compound & space group & method & enthalpy of mixing ΔH$_{mix}$ from the I-4 end members Cu$_{2}$ZnSnS$_{4}$ and Cu$_{2}$CdSnS$_{4}$ [meV per atom] \\
\hline
Cu$_{4}$ZnCdSn$_{2}$S$_{8}$ & C2, #5 & PBEsol & 3.834 \\